First-principles data

crystal; system; theory; remark; ΔE_seg (bulk Cu substitutional reference, negative = exothermic segregation) [eV]
Mg solute at the Σ9 (111)/(1̄1̄5)[11̄0] asymmetric tilt GB in fcc Cu; solute swapped for a Cu atom 1.2 Å from the plane of the boundary, one per 1.00 nm² of boundary area; r2SCAN; this method missed its lab check; -0.35